tetragonal scheelite BiVO4 (I41/a), (001) surface, 11.6 Å film
functional: PBE+U
calculated band gap E_g: 2.34 eV

Li2SbNbO6 (Amm2)
functional: PW91
calculated band gap E_g: 1.36 eV